First-principles data

Task: estimate the r2SCAN meta-GGA result for Sc2AgSn3 in C2/c.
Answer: interband ε2 (3 eV) 16 and interband ε2 (5 eV) 7.5

Task: estimate the r²SCAN+rVV10 result for Cs3CaCe2S6 in C2/m.
Answer: mean Bader charge (Cs) 0.79 e, mean Bader charge (Ca) 1.53 e, mean Bader charge (Ce) 1.96 e and mean Bader charge (S) -1.30 e